1. rhombohedral ZnRh4Hf3 (space group R-3m, rhombohedral): DFT (r2SCAN) imaginary part of the interband dielectric function at 0.5 eV 49, imaginary part of the interband dielectric function at 0.75 eV 27, imaginary part of the interband dielectric function at 1 eV 16, imaginary part of the interband dielectric function at 1.25 eV 13, imaginary part of the interband dielectric function at 1.5 eV 12, imaginary part of the interband dielectric function at 2 eV 11
2. tetragonal Sc3Th5 (space group P4/mmm, tetragonal): DFT (r2SCAN) DOS at EF with SOC 1.27 per eV per atom
3. tetragonal Zr2Hf2O (space group P4/mmm, tetragonal): DFT (r2SCAN) O quadrupolar coupling magnitude 0.126 MHz, highest O NQR frequency 0.038 MHz
4. orthorhombic RuNi3La4 (space group Pmm2, orthorhombic): DFT (r2SCAN) bulk modulus B0 54 GPa
5. trigonal Bi2GdLi2Na (space group P-3m1, trigonal): hybrid DFT (HSE06) calculated min. direct gap 0.38 eV
6. orthorhombic Cu2SO4 (space group Fddd, orthorhombic): r2SCAN+rVV10 electron effective mass along b 0.52 m_e, electron effective mass along a 1.3 m_e, electron effective mass along c 1.3 m_e
7. orthorhombic BiY3Sb2 (space group Immm, orthorhombic): r2SCAN+rVV10 lightness in the CIE L*a*b* color space 69, CIE 1976 a* coordinate 0.00, yellowness (b*) 1, C* (CIELAB color) 1
8. orthorhombic In5MgCa6 (space group Cmmm, orthorhombic): DFT (r2SCAN) imaginary part of the interband dielectric function at 3 eV 7.5, imaginary part of the interband dielectric function at 5 eV 3.4
9. rhombohedral PuSc3Li4S8 (space group R-3m, rhombohedral): DFT (r2SCAN) magnitude of ms(Pu) with SOC 4.43 μ_B, net spin moment with SOC 4.85 μB per formula unit
10. rhombohedral BaF3 (space group R-3m, rhombohedral): hybrid DFT (HSE06) calculated band gap 2.97 eV
11. Ni20Ga3B6 (space group Fm-3m): DFT (r2SCAN) boron electric field gradient (Vzz) 0.31 ×10²¹ V/m², B quadrupolar asymmetry parameter ηQ 0.00, B quadrupolar coupling magnitude 0.303 MHz, highest B NQR frequency 0.152 MHz
12. ramanite-(Rb) (RbB5O6(OH)4·2H2O): r2SCAN+rVV10 electron effective mass along b 0.56 m_e, electron effective mass along c 0.58 m_e, electron effective mass along a 0.65 m_e